{"formula": "Co5Ga4Al", "sg": "No. 123", "xc": "r²SCAN + spin-orbit coupling", "magnetocrystalline anisotropy K [MJ/m³]": -0.054, "magneto-crystalline anisotropy energy E_MCA [meV per magnetic atom]": -0.0079}
{"formula": "Cs12PaO7", "sg": "No. 148", "xc": "r²SCAN+rVV10", "formation enthalpy [eV per atom]": -1.63}
{"formula": "SrPdCuSb2", "sg": "No. 119", "xc": "r2SCAN", "visible light transmission (VLT) through a 10 nm film [%]": 34}
{"formula": "laurionite-type Pb(OH)I", "case": "carbon replacing oxygen (C_{O})", "xc": "r²SCAN with HSE06 band edges", "no. of unpaired electrons for defect charge 0": 0.00}
{"formula": "C2H6N4O4PRb", "sg": "Fdd2", "xc": "r²SCAN+rVV10", "per-axis rms displacement of Rb atoms from equilibrium at 298 K [Å]": 0.138, "per-axis rms displacement of C atoms from equilibrium at 298 K [Å]": 0.115, "per-axis rms displacement of P atoms from equilibrium at 298 K [Å]": 0.107, "per-axis rms displacement of O atoms from equilibrium at 298 K [Å]": 0.133, "per-axis rms displacement of N atoms from equilibrium at 298 K [Å]": 0.135, "per-axis rms displacement of H atoms from equilibrium at 298 K [Å]": 0.178}
{"formula": "AlSe", "sg": "P63/mmc", "case": "holes", "xc": "r²SCAN + spin-orbit coupling", "thermoelectric power at room temperature and a carrier density of 1e+21 cm⁻³ [μV/K]": 32}
{"formula": "Mn3Pd2Au", "sg": "No. 123", "case": "197Au Mössbauer spectroscopy", "xc": "r2SCAN", "ΔEQ(Au) [mm/s]": -0.10, "EFG tensor eigenvalue Vzz for Au [×10²¹ V/m²]": -0.95, "gold electric field gradient (EFG) asymmetry parameter": 0.00}
{"formula": "Ti3AlC2 MAX phase", "case": "valence-band holes", "xc": "HSE06 + spin-orbit coupling", "thermoelectric power at room temperature and a carrier density of 1e+20 cm⁻³ [μV/K]": 9}
{"formula": "V7Ni6", "sg": "R-3m", "xc": "r²SCAN + spin-orbit coupling", "magnetocrystalline anisotropy K [MJ/m³]": 0.29, "magneto-crystalline anisotropy energy E_MCA [meV per magnetic atom]": 0.072}
{"formula": "Na2CuP", "sg": "No. 63", "case": "valence-band holes", "xc": "HSE06 + spin-orbit coupling", "thermoelectric power at 900 K and a carrier density of 1e+18 cm⁻³ [μV/K]": 672, "thermoelectric power at 900 K and a carrier density of 1e+19 cm⁻³ [μV/K]": 476, "thermoelectric power at 900 K and a carrier density of 1e+20 cm⁻³ [μV/K]": 291, "thermoelectric power at 900 K and a carrier density of 1e+21 cm⁻³ [μV/K]": 147}
{"formula": "CrRh2Zn", "sg": "No. 123", "xc": "r²SCAN + spin-orbit coupling", "magnetocrystalline anisotropy K [MJ/m³]": 0.11, "magneto-crystalline anisotropy energy E_MCA [meV per magnetic atom]": 0.036}
{"formula": "MoMnGaC", "sg": "No. 187", "xc": "r²SCAN + spin-orbit coupling", "magnetocrystalline anisotropy K [MJ/m³]": -0.32, "magneto-crystalline anisotropy energy E_MCA [meV per magnetic atom]": -0.098}
{"formula": "HgBiAs", "sg": "No. 156", "xc": "r²SCAN+rVV10", "EFG tensor eigenvalue Vzz for Hg [×10²¹ V/m²]": -6.55, "mercury electric field gradient (EFG) asymmetry parameter": 0.00, "magnitude of CQ(Hg) [MHz]": 61.3, "highest Hg NQR frequency [MHz]": 30.6}
{"formula": "YIr2 (111) [Fd-3m] on top of PdTe (0001) [P6_3/mmc]", "xc": "r²SCAN+rVV10", "remark": "the work of separation and contact potential missed their lab checks", "ΔΦ (film relative to the substrate) [eV]": -0.87}
{"formula": "RhIrPd", "sg": "No. 164", "case": "193Ir Mössbauer spectroscopy", "xc": "r2SCAN", "ΔEQ(Ir) [mm/s]": 0.22, "EFG tensor eigenvalue Vzz for Ir [×10²¹ V/m²]": 1.45, "iridium electric field gradient (EFG) asymmetry parameter": 0.00}
{"formula": "Y2Fe2Rh2IrB4", "sg": "No. 69", "case": "193Ir Mössbauer spectroscopy", "xc": "r2SCAN", "ΔEQ(Ir) [mm/s]": 2.55, "EFG tensor eigenvalue Vzz for Ir [×10²¹ V/m²]": 16.4, "iridium electric field gradient (EFG) asymmetry parameter": 0.24}